Q: What does DFT (LDA) give for CsRb₃Pd₂H₄ (Amm2, orthorhombic)?
A: The theoretical band gap E_g is 0.93 eV.

Q: What does DFT-HSE06 give for Ni₄Au₂Ag₃ (C2/m, monoclinic)?
A: The magnetic moment is 0.44 Bohr magnetons per atom.

Task: estimate the DFT-PBEsol result for the (110) surface of VIr2Zn (P4/mmm) (5.9 Å film).
Answer: theoretical band gap E_g 0.00 eV

Task: estimate the HSE06+D3(BJ) result for a Te_Se center in Ag₂Bi₂O₂SSe (P4mm, tetragonal) (on 1 of 4 sublattice sites).
Answer: ΔE_sub 0.45 eV

Q: What does DFT-PBEsol give for Ta₃W₂Mo₃(100) surface (Immm, orthorhombic) (t_film = 8.0 Å)?
A: The electronic DOS in a window of about ±0.2 eV centered on the Fermi energy is 0.831 states/eV per atom.

Task: estimate the DD-r2SCANH result for a neutral V_W center (next to 3 Se and 3 Te) in W₂SSe₂Te (P3m1, trigonal) (calculated in a cell of 24 atoms).
Answer: largest atomic spin magnetic moment 0.000 Bohr magnetons

Q: What does DFT-r2SCAN give for Ru substituting for Co (site 1 of 4) in Co4Si5 (P21/m) (1 in 16)?
A: The cell length a is 5.571 Å, the b is 3.379 Å, the lattice parameter c is 11.69 Å, the doped-site bond distance d_avg, averaged over the 6 nearest neighbours is 2.369 Å and the per-atom volume change ΔV/V_0 is 1.448 %.

Q: What does MACE-MPA-0 (machine-learned potential) give for ZnO₂ (Pa3̄, cubic)?
A: The average volume per atom is 10.3 Å3/atom.

Task: estimate the DFT-HSE06 result for Ti6MoCu (I4/mmm).
Answer: theoretical band gap E_g 0.00 eV

Q: What does r2SCAN+D4+SOC give for a neutral Au_Ag center (12-fold site) in Au₈Ag₃In₂ (Cmmm, orthorhombic) (26-atom supercell, elemental reference states) (remark: doubtful: it includes the strain energy of another functional's geometry)?
A: The ΔE_f is 0.07 eV.

Q: What does WC give for L21 ThAu₂In(110) surface (t_film = 12.5 Å) (remark: doubtful: it includes the strain energy of another functional's geometry)?
A: The E_surf is 1.15 J m-2.

Q: What does SCAN+rVV10 give for Ba5CaAs6 (Amm2)?
A: The theoretical band gap E_g is 0.53 eV.

Task: estimate the DFT-PBEsol result for NaSbSe2 (C2/m).
Answer: E_onset (α = 10 μm⁻¹) 1.755 eV, reflectance (589 nm) 47.90 %, real part of the complex refractive index at 589 nm 5.135, extinction coefficient k at 589 nm 1.337, real part of the complex refractive index at 193 nm 0.856 and extinction coefficient k at 193 nm 1.319

Task: estimate the DFT-r2SCAN result for a Cr_Ti center in C15 TiCo₂ (Fd3̄m, cubic) (on 1 of 8 sublattice sites).
Answer: ΔE_sub -1.65 eV

Q: What does r2SCAN+rVV10 give for Sr substituting for La in NaLa2FeO6 (R-3) (1 in 6)?
A: The net spin magnetisation per cell is 10 Bohr magnetons and the largest atomic spin magnetic moment is 2.467 Bohr magnetons.

Q: What does DFT-PBEsol give for a S_O center in rutile VO₂ (on 1 of 16 sublattice sites)?
A: The electronic DOS in a window of about ±0.4 eV centered on the Fermi energy is 0.539 states/eV per atom, the spin polarisation near the Fermi level is 65.51 %, the net spin magnetisation per cell is 7.762 Bohr magnetons and the largest atomic spin magnetic moment is 0.931 Bohr magnetons.

Q: What does BLYP give for a Ge_Ru center in RuB₂ (Pmmn, orthorhombic) (on 1 of 8 sublattice sites)?
A: The electronic DOS in a window of about ±0.4 eV centered on the Fermi energy is 0.293 states/eV per atom.

Task: estimate the HISS result for the (101) surface of Li2GeF6 (P42/mnm) (8.1 Å film).
Answer: ionization energy 11.58 eV

Task: estimate the MACE-MPA-0 (machine-learned potential) result for Ti₃TaIn₂ (P3̄m1, trigonal).
Answer: ΔE_f -0.12 eV atom⁻¹

Task: estimate the r2SCAN+SOC result for Sc₂Ir₃Ga(101̄0) surface (P3̄m1, trigonal) (t_film = 11.5 Å).
Answer: electronic DOS in a window of about ±0.2 eV centered on the Fermi energy 0.461 states/eV per atom

Experimentally, Ti2Co (Fd-3m) has a band gap of 0 eV (a metal, no gap).
Q: What does DFT-HSE06 give for Ti2Co (I4/mmm)?
A: The theoretical band gap E_g is 0.00 eV.

Q: What does DFT-PBEsol give for a neutral P vacancy (site 2 of 4) in In6P4AsSb (C2) (36-atom cell, from the pure elements)?
A: The ΔE_f is 2.24 eV.

Task: estimate the DFT-r2SCAN result for Ir substituting for Rh (11-fold site) in NbRh5Si (P4/mmm) (1 in 20).
Answer: electronic DOS in a window of about ±0.4 eV centered on the Fermi energy 0.670 states/eV per atom

Task: estimate the DFT-HSE06 result for Pd₃Au₂AgSn₆(100) surface (C2/m, monoclinic) (t_film = 13.2 Å) (remark: doubtful: it includes the strain energy of another functional's geometry).
Answer: E_surf 0.90 J m-2